Calculated properties

## NaMnPO5 (P-1)
mBJ results
total magnetic moment per atom: 0.0 μB per atom

## Fe2PtAu3Ir2 intermetallic (Pmmm), +0.8% biaxial strain in the (010) plane
DFT-r2SCAN results
total magnetic moment per atom: 1.1 μB per atom

## CrZnO2 (chromium zinc oxide) (R-3m), on the lattice of MoZnO2
DFT-PBEsol results
total magnetic moment per atom: 0.6 μB per atom

## hcp Co (P63/mmc), -0.8% uniaxial strain along [1-100]
TM results
total magnetic moment per atom: 1.6 μB per atom
expt.: unstrained Co (hcp, P63/mmc): saturation moment per atom 1.7 μB

## C15 PuNi2 (Fd-3m)
DFT-r2SCAN results
total magnetic moment per atom: 1.7 μB per atom

## Mn3CdO4 (manganese cadmium oxide) (Pmmm), on the lattice of Mg3CdO4
r2SCAN+rVV10 results
total magnetic moment per atom: 1.9 μB per atom

## FeGaAl intermetallic (P4_2/mmc)
DFT-r2SCAN results
remark: not the ground state
total magnetic moment per atom: 0.5 μB per atom

## TaTi2 (Fd-3m), on the lattice of TaV2
DFT-PBEsol results
total magnetic moment per atom: 0.0 μB per atom

## Ni2Co3 intermetallic (I4/mmm)
MVS results
total magnetic moment per atom: 1.4 μB per atom
expt.: Co0.6Ni0.4 (alloy, Fm-3m): saturation moment per atom 1.33 μB

## MnCu4ZnInGa (P4/mmm)
DFT-PBEsol results
total magnetic moment per atom: 0.4 μB per atom

## Ta2CrPd9 (P4/mmm)
MVS results
total magnetic moment per atom: 0.4 μB per atom

## Fe5Al3 intermetallic (Cmmm), +1.5% uniaxial strain along [001], other dimensions held
DFT-r2SCAN results
remark: doubtful: it relaxed to a cell whose proportions differ from the given one's by over 8%
total magnetic moment per atom: 1.5 μB per atom

## UNi2Ge2 (uranium nickel germanide) (I4/mmm), +3% biaxial strain in the (100) plane
SCAN+rVV10 results
total magnetic moment per atom: 0.0 μB per atom

## CoGaGe (cobalt gallium germanide) (P4/nmm), +2.4% biaxial strain in the (001) plane
rMS-RPBEl results
total magnetic moment per atom: 0.2 μB per atom

## VMn2Si (vanadium manganese silicide) (P4/mmm), +3% biaxial strain in the (001) plane
vdW-DF2 results
total magnetic moment per atom: 0.2 μB per atom

## C8H12Cl4N4O2V2 (P-1), at 2 GPa
HSE06+D3 results
total magnetic moment per atom: 0.1 μB per atom

## Ir3Co4Rh intermetallic (P4mm), at 4.5 GPa
DFT-PBEsol results
total magnetic moment per atom: 0.7 μB per atom

## TaCo2Al intermetallic (Fm-3m), +1% biaxial strain in the (001) plane, other dimensions held
DFT-PBEsol results
remark: doubtful: the smearing may have much effect on the result
total magnetic moment per atom: 0.5 μB per atom
expt.: unstrained TaCo2Al (L2_1, Fm-3m): saturation moment per atom 0.375 μB

## Fe6In2N (iron indium nitride) (P4/mmm)
DFT-PBEsol results
remark: doubtful
total magnetic moment per atom: 1.0 μB per atom

## Cr2HfVN4 (R3m)
r2SCAN-L results
remark: doubtful
total magnetic moment per atom: 0.5 μB per atom

## Fe5Co5PtNi intermetallic (Imm2), +1% biaxial strain in the (001) plane
DFT-r2SCAN results
total magnetic moment per atom: 2.1 μB per atom

## Mg2MnIBr5 (Cm), spins alternating (001) planes
DFT-HSE06 results
total magnetic moment per atom: 0.0 μB per atom

## Sr2CoAl2O6 (strontium cobalt aluminum oxide) (C2/m)
DFT-PBEsol results
total magnetic moment per atom: 0.3 μB per atom

## Ba2FeTaO6 (Fm-3m), P4/mmm order with 100% unlike pairs
DFT-r2SCAN results
remark: not the ground state
total magnetic moment per atom: 0.5 μB per atom